DFT results

With rev-vdW-DF2, we obtain for the reaction H2* → 2 H* on Mo(110) precovered with 2.3 PhEt per nm² (1.75 nm² cell, PhEt: ethylbenzene) (remark: this method missed its lab check on clean surfaces' barriers; the clean surface's cell may differ in width) a TS energy shift, covered minus clean surface, gas-referenced of 0.00 eV.
With r2SCAN, we obtain for an ordered substitutional alloy with Zn occupying 1/8 of the Ga sites in GaAs (space group #216) (neutral Ga7ZnAs8 cell of symmetry F-43m, in tension along [111], other stresses relaxed) a transverse strain perpendicular to the loading direction and to [1-10] at 1% tensile strain of -0.2 %, a transverse strain perpendicular to the loading direction and to [1-10] at 2.5% tensile strain of -0.6 %, a transverse strain perpendicular to the loading direction and to [1-10] at 5% tensile strain of -1.0 %, a transverse strain perpendicular to the loading direction and to [1-10] at 7.5% tensile strain of -1.5 %, a transverse strain perpendicular to the loading direction and to [1-10] at 10% tensile strain of -1.7 % and a transverse strain perpendicular to the loading direction and to [1-10] at 12.5% tensile strain of -1.9 %.
Calculations on 5-atom cobalt cluster on the (111) surface of rhodium (lowest form found, unreacted with the surface) with r²SCAN+rVV10 (remark: this method missed its lab check; the slab's magnetism may be an artefact; the reference is hcp Co, though this method puts fcc lower) yield an E/atom above the bulk metal of 0.61 eV.
Calculations on the vapor-phase conversion of TiCl4 and SiCl3 into TiCl3 and SiCl4 by an abstraction mechanism with ωB97X-D3(BJ) yield a bond length r(Ti–Cl) (reactant 1, reacting bond) of 2.16 Å, a MBO of the reacting Ti–Cl bond in reactant 1 of 1.20 and a Hirshfeld charge of Ti in the first reactant of 0.42 e.
With B2GP-PLYP-D3(BJ)//ωB97X-D3(BJ), we obtain for the gas-phase dissociative electron attachment e⁻ + TaF5(NCMe) → TaF4(NCMe) + F⁻ (NCMe: acetonitrile) (remark: not checked against measurements) a 0 K thermochemical limit for the reaction of 2.92 eV.
Calculations on an O atom (in HMgO; bonded to H and Mg; accepting an H bond from O) of the adsorbed product of the step O-Mg(C5H5)* + H2O → O-Mg(OH)* + CpH (earlier: MgCp2 binds at O-H and loses Cp as CpH) on (101)-oriented α-cristobalite SiO2 with a single-silanol surface concentration of 4.9 × 10¹⁴ cm⁻² (coverage 0.61 per nm²) with r²SCAN+rVV10 (remark: the product may have lower forms) yield an O-H bond distance of 0.95 Å, an O-Mg bond distance of 1.84 Å, a d(H···A) of the H-bond accepted from O of 1.48 Å and a height along the surface normal, measured from the adsorbate-free slab's topmost heavy atom of 1.4 Å.
Calculations on an In atom (bonded to 5 O; to 6 O without the defect; 2.32 Å from the defect) at an O vacancy holding one H (charge +1; as H on metal; the missing O was bonded to 3 In; nearest metals In at 1.9 Å, In at 2.2 Å, In at 2.3 Å, Ga at 2.9 Å and Ga at 3.5 Å) in InGaZnO4 quenched into the amorphous state at 3 K ps⁻¹ with r2SCAN (remark: such values missed their lab check, which had only other elements; a learned potential made the glass) yield a C_Q(¹¹⁵In) of 195 MHz and an EFG asymmetry parameter η of 0.34.
With r2SCAN, we obtain for Co at the coincidence interface of Ir(111) with Si-terminated 3C-SiC(111) (one solute atom per 0.77 nm², matched at 4:3 surface cells, rotated by 30°, SiC strained by 1.9% and 1.9%) (remark: this method missed its lab check; an idealized interface, with no sites tried inside the SiC; the conductor would break within itself first) a change in Griffith work of interfacial separation per solute atom (Rice-Wang, negative if embrittling), solute on the iridium fracture surface of -0.08 eV and a change in work of separation per area for cleavage that leaves the solute on iridium of -0.02 J/m^2.
With HSE06 ΔSCF, we obtain for an O atom (bonded to 1 Si at 1.63 Å and 1 Al at 1.73 Å with an angle of 161°; 3.3 Å from the defect's centre; 1.2 Å into the amorphous Al2O3 from the interface) at a Si dangling bond (backed by three Si) (charge -1; 0.2 Å into the Si from the interface) in a stack of Al2O3 on Si(001) (remark: atoms' shifts narrowly missed their lab check; one small model of the interface) a ΔEB(O 1s) relative to the same atom in the defect-free system of -0.54 eV.
With HSE06, we obtain for a-InGaZnO (In:Ga:Zn = 5:1:3) with one O atom replaced by Cl (at an O site originally bonded to Ga at 1.88 Å, In at 2.16 Å, In at 2.18 Å, In at 2.23 Å) (remark: a learned potential made the glass; not checked against measurements; one site in one model) a ΔE_rxn of O vacancy filling (½Cl2 reference, charge 0 → +1, EF = EC, negative when favored) of -0.68 eV and a ΔE_rxn of O vacancy filling (½Cl2 reference, charge +2 → +1, EF = EC, negative when favored) of 0.15 eV.
With a collision-limit estimate on r²SCAN-D4//PBE0-D3(BJ), we obtain for the gas-phase reaction Pd(MeCp)(allyl) → Pd(allyl) + MeCp (remark: not checked against measurements) a log₁₀ of the upper-bound high-pressure-limit rate coefficient in s⁻¹ at 200 °C of -13.4, a log₁₀ of the upper-bound high-pressure-limit rate coefficient in s⁻¹ at 300 °C of -7.5 and a log₁₀ of the upper-bound high-pressure-limit rate coefficient in s⁻¹ at 400 °C of -3.3.
Calculations on Cu on Ga's site in β-Ga2O3 (space group C2/m) (octahedral Ga site, neutral, 2 unpaired electrons, 1e20 defects/cm³) with HSE06 (partly with r²SCAN force constants) + T-matrix and Boltzmann transport (remark: the same calculation in r2SCAN missed its lab check; leaves out scattering by the defect's spin or reorientation) yield a mean phonon-defect scattering rate at 1.5 THz (force-constant perturbation only) of 0.25 ns⁻¹, a mean phonon-defect scattering rate at 2 THz (force-constant perturbation only) of 0.75 ns⁻¹, a mean phonon-defect scattering rate at 3 THz (force-constant perturbation only) of 3.0 ns⁻¹, a mean phonon-defect scattering rate at 4 THz (force-constant perturbation only) of 19 ns⁻¹ and a mean phonon-defect scattering rate at 6 THz (force-constant perturbation only) of 19 ns⁻¹.
Calculations on O bound to the N vacancy in hexagonal TaN (space group #189) (O next to 5 Ta) with RPBE on rescaled r²SCAN geometries (remark: not checked against measurements) yield a ZPE-uncorrected E_bind(O_i–vacancy) with attraction taken as positive of 1.77 eV and an O–vacancy binding energy (relative to interstitial O, positive for attraction, with r2SCAN ZPE correction) of 1.80 eV.
Calculations on W(110) with adsorbed WCl6 with RPBE//rev-vdW-DF2 (remark: the same calculation in rev-vdW-DF2 missed its lab check on binding energies; some starts fell apart, so it may be short-lived) yield an adsorption Gibbs free energy ΔG_ads(T, p) at T = 200 °C and p = 10 Pa, harmonic approximation of -0.43 eV, an adsorption Gibbs free energy ΔG_ads(T, p) at T = 300 °C and p = 10 Pa, harmonic approximation of -0.19 eV and an adsorption Gibbs free energy ΔG_ads(T, p) at T = 400 °C and p = 10 Pa, harmonic approximation of 0.04 eV.
Calculations on interstitial Cu in wurtzite InN (space group P63mc) with HSE06 (remark: a lower state may be missing; this method missed its lab check) yield a highest stable charge q of 1 e and a minimum stable charge q_min of 0.00 e.
Calculations on O on C's site next to O on C's site in 4H-SiC (space group P63mc) (4H polytype, charge +1, spin 1/2, on the hexagonal site of C and the hexagonal site of C, about C1 symmetry, nucleus: Si with 4 C at 1.87 to 1.88 Å, 3.01 Å from the atom with the most spin) with HSE06 (remark: this charge is never the stable one; the isotropic part lacks core polarization) yield a Fermi-contact hyperfine coupling a for silicon-29 of -37.4 MHz and a ²⁹Si anisotropic hyperfine parameter b (with A∥ = a + 2b) of -3.61 MHz.